When H interstitial in amorphous In-Zn-O (In:Zn = 5:1) (charge -1, as a hydroxyl whose O is bonded to In at 2.12 Å, In at 2.24 Å, In at 2.50 Å, with the next O 1.68 Å from H) is calculated with DFT (r2SCAN) (remark: a learned potential made the glass; this method's wavenumbers just missed their lab check), the O-H stretching frequency in the harmonic approximation is 2954 cm^-1, the length of the O–H bond is 1.003 Å and the Bader net charge on hydrogen is 0.62 e.

We ran transition-state theory on r²SCAN+rVV10 on the reaction O-H* + MoO2Cl2 → O-MoO2Cl* + HCl at a full inhibitor layer of 1,2,4-triazole (bound by triazole + OH* → C2H2N3* + H2O; 2.7 per nm²) on amorphous Al₂O₃ film surface with an areal OH density of 7.2/nm² (1.11 nm² cell, gas at 10 Pa) (remark: not checked against measurements; one patch of a glass that a learned potential made; the slab has a lower form; with estimated vibrations) and found that its −kB d ln k_des/d(1/T) of the gaseous product at 400 °C is 0.31 eV, its log10(A_des / s⁻¹) for the gaseous product at 400 °C is 15.1 and its common logarithm of k_des in s⁻¹ for the volatile product at 400 °C is 12.8.

We ran DFT-LDA on TiO₂ (anatase, 8 f.u. cell, 6 Hf in place of Ti) (one quasi-random cell, stress-free, space group C2/m, the ideal anatase cell's axes a ≤ b, single domain at 0 K and fixed strain) (remark: the same calculation in r2SCAN+rVV10 missed its lab check) and found that its εr along a between E = −1 and +1 MV/cm is 20.7, its induced polarization P_ind (1 MV/cm, E ∥ a) is 1.74 μC/cm2 and its energy stored per unit volume at 1 MV/cm in the a direction is 0.87 J/cm³.

When chalcopyrite TlCuSe₂ (r2SCAN structure) is calculated with LAK (remark: its Fermi surface is small, so slight doping could change this greatly; it has a gap, or nearly one, in some functional, so may be no metal), the (ρ₀λ)_a, constant mean free path is 2010 ×10⁻¹⁶ Ω m², the c-axis ρ₀λ figure of merit in the constant-mean-free-path approximation is 2920 ×10⁻¹⁶ Ω m² and the ρλ (constant λ, from direction-averaged σ) is 2240 ×10⁻¹⁶ Ω m².